formula  system  method  remark  E$_{a}$(from adsorbed state, 250 °C) in the Arrhenius rate law [eV]  common logarithm of the forward reaction rate coefficient (per second, from the adsorbed state) at 250 °C  common logarithm of the rate coefficient for the reverse process (per second) at 250 °C  log10 of the first-order rate constant for desorption of the gaseous product in s⁻¹ at 250 °C  log10 of the reaction probability at 250 °C
methylated a-SiO$_{2}$ representing SiOCH, with surface densities of 2.8 nm⁻² for Si-CH$_{3}$ and 1.4 nm⁻² for OH  reaction C5H9O2* + H2 → tBuCOOH + H* at a full inhibitor layer of pivalic acid (bound by tBuCOOH + OH* → C5H9O2* + H2O; 0.7 per nm²), surface cell area 1.45 nm², p = 10 Pa  transition-state theory on optB88-vdW//r2SCAN+rVV10  r2SCAN+rVV10 missed its lab check on layers' densities and losses; one patch of a glass that a learned potential made; the slab may have a lower form  1.84  -8.6  3.9  12.8  -20.0